Task: estimate the hybrid DFT (HSE06) result for As substituting for Te in CaAl2Te4 (space group I422) (1 in 16).
Answer: theoretical largest energy gap near the Fermi level 1.897 eV and theoretical energy gap between occupied and unoccupied states 0.000 eV

Task: estimate the DFT (r2SCAN) result for V_Mg^0 in Ba3Mg2Al7 (space group No. 12) (36 atoms per supercell).
Answer: mean density of states in a window of roughly ±0.4 eV centred on EF 0.438 states/eV per atom

Task: estimate the DFT (PBEsol) result for the (11-20) surface of La5As4Bi (space group R-3m) (8.7 Å film).
Answer: conduction band minimum below the vacuum level 3.1 eV

Task: estimate the optB88-vdW result for N_i^0 in PtPd5 (space group No. 12) (36 atoms per supercell).
Answer: mean density of states in a window of roughly ±0.4 eV centred on EF 1.485 states/eV per atom

Q: What does N12 give for V_Cu^0 in CuAl2O4 spinel (28 atoms per supercell) (remark: doubtful: the run may have ended in a false, metastable or unconverged electronic or spin state)?
A: The mean density of states in a window of roughly ±0.4 eV centred on EF is 0.521 states/eV per atom, the degree of spin polarisation around EF is -46.34 %, the M_tot per cell is 3.934 μ_B and the largest single-site spin moment (m_max) is 0.693 μ_B.

Q: What does WC give for LaMnAl3 (space group No. 221)?
A: The mean density of states in a window of roughly ±0.4 eV centred on EF is 0.384 states/eV per atom.

Q: What does r2SCAN+SOC give for Hf2MoSi2 (space group No. 127)?
A: The E_form is -0.8 eV per atom.

Task: estimate the r2SCAN+SOC result for TiWB2 (space group Pmc21).
Answer: mean density of states in a window of roughly ±0.2 eV centred on EF 0.173 states/eV per atom

Task: estimate the MACE-MPA-0 (machine-learned potential) result for Se_O (next to 2 Sb and 1 Sc) in ScSbO4 (space group No. 15) (site fraction 1/16).
Answer: substitution energy E_sub 4.7 eV

Task: estimate the DFT (r2SCAN) result for Li3CdTi4Al4Ga4 (space group No. 42).
Answer: atomic volume 16 Å³ per atom

Q: What does r2SCAN+SOC give for the MgPt2Si2 (010) surface (space group No. 12) (slab thickness = 3.4 Å)?
A: The mean density of states in a window of roughly ±0.2 eV centred on EF is 0.628 states/eV per atom.

Task: estimate the DFT (r2SCAN) result for Co_Y^0 in YCoGe (space group No. 129) (24 atoms per supercell).
Answer: mean density of states in a window of roughly ±0.4 eV centred on EF 0.669 states/eV per atom, degree of spin polarisation around EF 0.97 %, M_tot per cell 5.523 μ_B and largest single-site spin moment (m_max) 2.104 μ_B